Crystal; System; Functional; Remark; Result
clean Rh(111) single-crystal surface; ordered monolayer of the amine C4H11N (R-NH2 → RNH2*, R = butyl); optB88-vdW on rev-vdW-DF2 geometries; "not checked against measurements; a small difference, which magnifies errors"; "differential reaction energy per molecule from 4.02 to 4.60 molecules/nm² (negative = favorable) -0.8 eV; differential reaction energy per molecule from 4.60 to 5.36 molecules/nm² (negative = favorable) -1.1 eV"
clean Pt(111) single-crystal surface; ordered monolayer of the carboxylic acid C3H6O2 (R-COOH → RCOO* + ½ H2, R = ethyl); r2SCAN+rVV10 on rev-vdW-DF2 geometries; "not checked against measurements; a small difference, which magnifies errors"; "differential reaction energy per molecule from 3.75 to 4.28 molecules/nm² (negative = favorable) -0.9 eV; differential reaction energy per molecule from 4.28 to 5.00 molecules/nm² (negative = favorable) -0.8 eV"
β-Si3N4(0001) with 6.0 OH and 6.0 NH per nm²; ordered monolayer of the silanetriol C7H10O3Si (O-H* + R-Si(OH)3 → O-Si(OH)2R* + H2O, R = benzyl); BEEF-vdW on rev-vdW-DF2 geometries; "not checked against measurements; the silanes aren't cross-linked; the uncoated surface has a lower, rebuilt form; a small difference, which magnifies errors"; differential reaction energy per molecule from 2.00 to 4.00 molecules/nm² (negative = favorable) -0.1 eV
clean GaN(101̄0) surface; ordered monolayer of the phosphonic acid C7H9O3P (R-PO(OH)2 → RPO3H* + H*, R = benzyl, H* on a surface anion); optB88-vdW on rev-vdW-DF2 geometries; "not checked against measurements; a small difference, which magnifies errors; at one density or more, protons moved, so the layer isn't quite the equation's product"; "differential reaction energy per molecule from 2.43 to 3.04 molecules/nm² (negative = favorable) -5.2 eV; differential reaction energy per molecule from 3.04 to 4.06 molecules/nm² (negative = favorable) -2.0 eV"
clean Mo(110) single-crystal surface; ordered monolayer of the carboxylic acid C12H24O3 (R-COOH → RCOO* + ½ H2, R = 11-hydroxyundecyl); rev-vdW-DF2; "not checked against measurements; a small difference, which magnifies errors; at one density or more, a carboxylate has bent over, and binds through its carbon too"; differential reaction energy per molecule from 4.09 to 4.77 molecules/nm² (negative = favorable) -3.3 eV
bare rutile TiO2(110); ordered monolayer of the phosphonic acid C12H24F3O3P (R-PO(OH)2 → RPO3H* + H*, R = 12,12,12-trifluorododecyl, H* on a surface anion); BEEF-vdW on rev-vdW-DF2 geometries; "not checked against measurements; sensitive to the slab's thickness; a small difference, which magnifies errors; at one density or more, protons moved, so the layer isn't quite the equation's product"; differential reaction energy per molecule from 2.61 to 3.49 molecules/nm² (negative = favorable) -1.8 eV
clean AlN(101̄0) surface; ordered monolayer of the sulfonic acid C10H5F17O3S (R-SO3H → RSO3* + H*, R = 1H,1H,2H,2H-perfluorodecyl, H* on a surface anion); rev-vdW-DF2; "not checked against measurements; a small difference, which magnifies errors"; "differential reaction energy per molecule from 2.16 to 2.59 molecules/nm² (negative = favorable) -5.5 eV; differential reaction energy per molecule from 2.59 to 3.24 molecules/nm² (negative = favorable) -5.8 eV"
bare tetragonal SrTiO3(001), TiO2-ended; ordered monolayer of the amine C4H11N (R-NH2 → RNH2*, R = butyl); BEEF-vdW on rev-vdW-DF2 geometries; "not checked against measurements; a small difference, which magnifies errors"; differential reaction energy per molecule from 3.30 to 4.95 molecules/nm² (negative = favorable) -0.8 eV
bare NiAl(110); ordered monolayer of the phosphonic acid C12H27O3P (R-PO(OH)2 → RPO3* + H2, R = dodecyl); rev-vdW-DF2; "not checked against measurements; a small difference, which magnifies errors; at one density or more, the molecules pull a cation off the surface, and may etch it"; differential reaction energy per molecule from 3.46 to 4.33 molecules/nm² (negative = favorable) -0.4 eV
clean Ta(110) single-crystal surface; ordered monolayer of the amine C18H39N (R-NH2 → RNH2*, R = octadecyl); r2SCAN+rVV10 on rev-vdW-DF2 geometries; "not checked against measurements; a small difference, which magnifies errors"; "differential reaction energy per molecule from 3.72 to 4.35 molecules/nm² (negative = favorable) -0.9 eV; differential reaction energy per molecule from 4.35 to 5.21 molecules/nm² (negative = favorable) -2.8 eV"
fully OH-capped 4H-SiC(0001) surface, one OH per topmost Si; ordered monolayer of the aminosilane C11H19NSi (O-H* + R-SiMe2(NMe2) → O-SiMe2R* + HNMe2, R = benzyl); optB88-vdW on rev-vdW-DF2 geometries; "not checked against measurements; on the hexagonally stacked one of this polytype's two terraces; a small difference, which magnifies errors"; "differential reaction energy per molecule from 2.04 to 2.44 molecules/nm² (negative = favorable) 0.3 eV; differential reaction energy per molecule from 2.44 to 3.05 molecules/nm² (negative = favorable) -1.4 eV"
clean ZrN(100) surface; ordered monolayer of the phosphonic acid C8H19O3P (R-PO(OH)2 → RPO3H* + ½ H2, R = octyl); BEEF-vdW on rev-vdW-DF2 geometries; "not checked against measurements; a small difference, which magnifies errors"; "differential reaction energy per molecule from 3.18 to 3.82 molecules/nm² (negative = favorable) -3.5 eV; differential reaction energy per molecule from 3.82 to 4.77 molecules/nm² (negative = favorable) -4.2 eV"